DFT results

Ni3Zn3Bi4O16 in P21/c by r2SCAN+U → density ρ 7.49 g/cm3, decomposition energy ΔE_d (compound minus competing phases) 107 meV/atom, DOS at E_F 0.02 per eV per atom